First-principles data

r2SCAN-D4//ωB97X-D3(BJ) predicts that dissociative electron attachment to gas-phase SOCl yielding SCl⁻ + O (remark: not checked against measurements) has a thermodynamic threshold (T = 0 K) of 2.68 eV.

B2GP-PLYP-D3(BJ)//ωB97X-D3(BJ) predicts that the gas-phase ion-pair formation e⁻ + GeMe3(NSi2H6) → GeMe2(NSi2H6)⁺ + CH3⁻ + e⁻ (remark: not checked against measurements) has a thermodynamic threshold (T = 0 K) of 9.46 eV.

r2SCAN-D4//ωB97X-D3(BJ) gives the gas-phase ion-pair formation e⁻ + Mo(C4H6)(CO)3 → Mo(CO)3⁻ + 1,3-C4H6⁺ + e⁻ (ligand: butadiene) (remark: not checked against measurements) a thermodynamic threshold (T = 0 K) of 9.59 eV.

ωB97M-V//ωB97X-D3(BJ) gives dissociative electron attachment to gas-phase CoOF₂ yielding CoOF⁻ + F (remark: not checked against measurements; unsure, as CCSD(T) disagrees) a thermodynamic threshold (T = 0 K) of -0.23 eV.

PBE0-D3(BJ)//ωB97X-D3(BJ) predicts that the gas-phase dissociative electron attachment e⁻ + TiCp(OMe) → Ti(OMe) + Cp⁻ (remark: not checked against measurements; a ground state's spin is unsure) has a thermodynamic threshold (T = 0 K) of 2.77 eV.

CCSD(T)//ωB97X-D3(BJ) gives the gas-phase dissociative ionization e⁻ + AlH2(NHMe) → AlH2 + NHMe⁺ (rearranged) + 2 e⁻ (remark: not checked against measurements) a thermodynamic threshold (T = 0 K) of 10.33 eV.

PBE0-D3(BJ)//ωB97X-D3(BJ) predicts that the gas-phase dissociative ionization e⁻ + InCl2(NC4H8) → InCl(NC4H8)⁺ (as loosely held pieces) + Cl + 2 e⁻ (ligand: pyrrolidino) (remark: not checked against measurements) has a thermodynamic threshold (T = 0 K) of 8.52 eV.

PBE0-D3(BJ)//ωB97X-D3(BJ) gives the gas-phase ion-pair formation e⁻ + Si(allyl)(OMe)3 → Si(allyl)(OMe)2⁺ (rearranged) + OCH3⁻ + e⁻ (remark: not checked against measurements) a thermodynamic threshold (T = 0 K) of 9.52 eV.

PBE0-D3(BJ)//ωB97X-D3(BJ) gives the formation of the WHF₄⁺/F⁻ ion pair in electron collisions with free WHF₅ molecules (remark: not checked against measurements) a thermodynamic threshold (T = 0 K) of 9.96 eV.

ωB97M-V//ωB97X-D3(BJ) gives the gas-phase dissociative ionization e⁻ + RhMe(CO) → Rh(CO)⁺ + CH3 + 2 e⁻ (remark: not checked against measurements; unsure, as CCSD(T) disagrees) a thermodynamic threshold (T = 0 K) of 9.81 eV.

B2GP-PLYP-D3(BJ)//ωB97X-D3(BJ) gives the gas-phase ion-pair formation e⁻ + BH(NEtMe) → B(NEtMe)⁺ + H⁻ + e⁻ (remark: not checked against measurements) a thermodynamic threshold (T = 0 K) of 10.46 eV.

B2GP-PLYP-D3(BJ)//ωB97X-D3(BJ) gives the gas-phase dissociative ionization e⁻ + EtCpH → EtCp⁺ + H + 2 e⁻ (parent molecule: 1-ethylcyclopentadiene) (remark: this method's mean absolute error is over its lab check's limit; a ground state's spin is unsure) a thermodynamic threshold (T = 0 K) of 11.17 eV.

r2SCAN-D4//ωB97X-D3(BJ) predicts that the gas-phase dissociative ionization e⁻ + WH2Cl2 → WHCl2 + H⁺ + 2 e⁻ (remark: not checked against measurements) has a thermodynamic threshold (T = 0 K) of 16.57 eV.

r2SCAN-D4//ωB97X-D3(BJ) gives the gas-phase dissociative ionization e⁻ + Ni(CO)(PMe3) → Ni(CO) + PMe3⁺ + 2 e⁻ (remark: not checked against measurements) a thermodynamic threshold (T = 0 K) of 9.65 eV.

r2SCAN-D4//ωB97X-D3(BJ) gives the gas-phase dissociative electron attachment e⁻ + GeCl(NH2) → GeCl + NH2⁻ (remark: not checked against measurements) a thermodynamic threshold (T = 0 K) of 3.11 eV.

PBE0-D3(BJ)//ωB97X-D3(BJ) gives dissociative electron capture by gaseous CF₃CHF to give C₂HF₃ + F⁻ (parent molecule: 1,2,2,2-tetrafluoroethyl radical) (remark: not checked against measurements) a thermodynamic threshold (T = 0 K) of -0.28 eV.

r2SCAN-D4//ωB97X-D3(BJ) gives dissociative electron capture by gaseous GaBr₃ to give GaBr₂ + Br⁻ (remark: not checked against measurements) a thermodynamic threshold (T = 0 K) of 0.14 eV.

r2SCAN-D4//ωB97X-D3(BJ) predicts that the gas-phase dissociative electron attachment e⁻ + tBu-amd → CH3CNC(CH3)3 + NtBu⁻ (parent molecule: the neutral radical of the N,N'-di-tert-butylacetamidinato ligand) (remark: not checked against measurements) has a thermodynamic threshold (T = 0 K) of 2.71 eV.

PBE0-D3(BJ)//ωB97X-D3(BJ) predicts that the gas-phase dissociative electron attachment e⁻ + SiMe2(OEt) → SiMe2 + OEt⁻ (remark: not checked against measurements) has a thermodynamic threshold (T = 0 K) of 2.26 eV.

r2SCAN-D4//ωB97X-D3(BJ) predicts that the gas-phase ion-pair formation e⁻ + SnH3(OiPr) → SnH2(OiPr)⁺ + H⁻ + e⁻ (remark: not checked against measurements) has a thermodynamic threshold (T = 0 K) of 9.51 eV.

CCSD(T)//ωB97X-D3(BJ) predicts that the gas-phase dissociative ionization e⁻ + nBuOH → nPr⁺ (rearranged) + CH2OH + 2 e⁻ (parent molecule: 1-butanol) has a thermodynamic threshold (T = 0 K) of 10.93 eV.

r2SCAN-D4//ωB97X-D3(BJ) predicts that the gas-phase dissociative ionization e⁻ + 1-C4H8 → allyl⁺ + CH3 + 2 e⁻ (parent molecule: 1-butene, allyl: allyl radical) has a thermodynamic threshold (T = 0 K) of 11.04 eV.

PBE0-D3(BJ)//ωB97X-D3(BJ) predicts that the gas-phase dissociative ionization e⁻ + AlMe2(SiH3) → AlMe2⁺ + SiH3 + 2 e⁻ (remark: not checked against measurements) has a thermodynamic threshold (T = 0 K) of 9.11 eV.

ωB97M-V//ωB97X-D3(BJ) gives the gas-phase ion-pair formation e⁻ + ZrCl3(SMe) → ZrCl2(SMe)⁺ + Cl⁻ + e⁻ (remark: not checked against measurements) a thermodynamic threshold (T = 0 K) of 8.63 eV.